First-principles data

formula, symmetry, case, method, remark, result
AlTi2C, "P6_3/mmc, no. 194", "P bound to the C vacancy, P adjacent to 6 Ti", r2SCAN, "rough, from a coarse k-mesh", relaxation volume ΔV_rel 8.6 Å^3
alpha-alumina, -, "palladium atom occupying an aluminum lattice site, charge 0, spin 1/2, about C1 symmetry, nucleus: O with 4 Al at 1.83 to 2.01 Å, 4.24 Å from the atom with the most spin", HSE06, -, ¹⁷O A-tensor eigenvalue of smallest magnitude -3.31 MHz; ¹⁷O A-tensor eigenvalue of intermediate magnitude -3.40 MHz; largest-magnitude principal value of the ¹⁷O hyperfine tensor -7.03 MHz; core contribution to the ¹⁷O Fermi contact term 0.84 MHz
wurtzite AlN, P63mc, "Mg on Al's site next to Zn on Al's site, charge 0, spin 1, about Cs symmetry, nucleus: N with 2 Al at 1.88 Å, 1 Mg at 2.06 Å and 1 Zn at 2.06 Å, with the most spin", HSE06, -, ¹⁴N principal hyperfine coupling constant (smallest in magnitude) -4.08 MHz; intermediate-magnitude principal value of the ¹⁴N hyperfine tensor -8.46 MHz; principal ¹⁴N hyperfine coupling constant of largest magnitude 35.3 MHz; core polarisation term of the ¹⁴N isotropic HFCC -15.9 MHz
"hydroxylated monoclinic HfO2(001), with 7.6 bridging OH per nm²", -, "N atom (in C7H11HfN; bonded to 2 C and Hf, and to Hf of the surface) of the adsorbed product of the step O-H* + O-Hf(C5H5)(NMe2)2* → (O)2Hf(C5H5)(NMe2)* + HNMe2 (earlier: HfCp(NMe2)3 binds at O-H and loses NMe2 as HNMe2), coverage 0.95 per nm²", PBEsol ΔSCF on r2SCAN+rVV10 geometries, "its lab check passed, but had no case like this; the product may have lower forms", "N 1s binding energy (referenced to the vacuum level of the adsorbate-free surface, calibrated to one measured line) 403.11 eV"
Si(111) surface capped with one H per outermost atom and then modified by adding HF at an areal density of 2.6 nm⁻², -, "recoil ejection of F from the surface, T = 0 K, cell area A = 1.15 nm², outward recoil ⊥ surface, outermost F bound to 1 surface Si", r2SCAN molecular dynamics, not checked against measurements, outward E_kin of F3Si after escape (estimate for 4.881 eV recoil) 0.16 eV; outward E_kin of F3Si after escape (estimate for 5.061 eV recoil) 0.26 eV; outward E_kin of F3Si after escape (estimate for 5.85 eV recoil) 0.53 eV; outward E_kin of F3Si after escape (estimate for 9.109 eV recoil) 1.13 eV; outward E_kin of F3Si after escape (estimate for 9.764 eV recoil) 1.27 eV
solid Fe(C9H15O2)3 (C9H15O2 has SMILES CCCCC(C(C)=O)=C(C)[O-]), -, "molecular crystal, P-1 symmetry, primitive-cell Z = 2, hypothetical structure with the Co analogue as template", r2SCAN-D4//rev-vdW-DF2, the same calculation in rev-vdW-DF2 missed its lab check on differences between like compounds, "E_sub (no ZPE or thermal corrections) 176.5 kJ mol⁻¹; latent heat of sublimation at 298 K, estimated by subtracting 2RT from the static energy 171.5 kJ mol⁻¹; D4 vdW part of the vibrationless sublimation energy 109.3 kJ mol⁻¹"
Ba-substituted polar orthorhombic HfO2 with Ba on 6.25% of cation sites and 3.12% of the O sites vacant to compensate it, -, "Hf30Ba2O62 SQS supercell, one configuration, matched to the polar phase's (111) plane at -2% biaxial strain, own lowest-energy orientation", r2SCAN+rVV10, -, "effective coordination number around Ba 6.7; d_mean(Ba), bond length 2.583 Å; effective coordination number around Hf 6.5; d_mean(Hf), bond length 2.111 Å; effective coordination number around O 3.2; d_mean(O), bond length 2.112 Å"
niobium trialuminide, "I4/mmm, no. 139", "complex of nitrogen in an interstitial position and a vacancy on the aluminum sublattice, D022-type structure, Al vacancy at 4d", RPBE, not checked against measurements, "ΔEf relative to the most stable N site (Al-rich limit set by E_f = 0 for a native defect) 2.70 eV; ΔEf relative to the most stable N site (Nb-rich limit set by E_f = 0 for a native defect) 0.55 eV; E_f − E_f,min for N sites at mid-range chemical potentials 1.02 eV"
non-crystalline Ga-Zn oxide of metal composition Ga:Zn = 5:1, -, "O atom (neighbours Ga at 1.85 Å (which has 4 O), Ga at 1.86 Å (5 O), Ga at 1.92 Å (5 O)), quenched, defect-free, sample ID 5", HSE06 ΔSCF on r2SCAN geometries, not checked against measurements; a learned potential made the glass, O 1s XPS binding energy shift vs. the mean over O atoms in the defect-free film -0.15 eV
reaction Ni(iPr-amd)2* → Ni(iPr-amd)* + iPr-amd* on Al/Ni-terminated NiAl(110) precovered with 1.8 CH3CH(CH2)CH3 per nm², -, "1.64 nm² cell, iPr-amd: N,N'-diisopropylacetamidinate", rev-vdW-DF2, "this method missed its lab check on clean surfaces' barriers; the barrier may be far too high, as the path may not begin at the reactant's lowest pose; the surface itself rearranges; the layer rearranges into a higher form than its reference, and a lower one may exist", activation energy from the adsorbed reactant 1.56 eV
"GaAs (110) surface, bare before adsorption, with 11.8 × 10¹⁴ F atoms/cm² adsorbed", -, 1.35 nm² surface cell, rev-vdW-DF2//r2SCAN+rVV10, "a rebuilt layer, which a real surface needn't reach; r2SCAN+rVV10 missed its lab check on level shifts", "ΔV_vac relative to the unmodified surface, referenced to the bulk-like potential in the slab interior 1.72 eV"
non-crystalline In-Ga oxide of metal composition In:Ga = 1:2, -, "O atom (bonded to 1 In and 2 Ga; 3.33 Å from the defect) at an O vacancy holding one H (charge +1; as H on metal; the missing O was bonded to 1 In and 2 Ga; nearest metals Ga at 1.9 Å, In at 2.3 Å, Ga at 2.5 Å, Ga at 2.8 Å and Ga at 3.5 Å)", r2SCAN, "such values missed their lab check; a learned potential made the glass; the sign means little, as η is near 1", ¹⁷O C_Q 2.04 MHz; electric-field-gradient (EFG) asymmetry η 1